At the NEVPT2 level, SrZnO2 [Pnma] shows a position of the ⁴A_2(⁴F) → ⁴T_1(⁴F) band of Co²⁺ of 0.963 eV and a Co²⁺ ⁴A_2 → ⁴T_1(P) transition energy of 2.49 eV.

At the NEVPT2 level, Mg2Te3Zn [Cc, No. 9] shows a position of the ⁴A_2(⁴F) → ⁴T_1(⁴F) band of Co²⁺ of 0.662 eV and a Co²⁺ ⁴A_2 → ⁴T_1(P) transition energy of 2.26 eV.

According to NEVPT2, Cd3ZnS4 [P-43m] has a position of the ⁴A_2(⁴F) → ⁴T_1(⁴F) band of Co²⁺ of 0.72 eV and a Co²⁺ ⁴A_2 → ⁴T_1(P) transition energy of 2.27 eV.

According to NEVPT2, CdS3Zn2 [Cmc2_1, No. 36] has a position of the ⁴A_2(⁴F) → ⁴T_1(⁴F) band of Co²⁺ of 0.81 eV and a Co²⁺ ⁴A_2 → ⁴T_1(P) transition energy of 2.34 eV.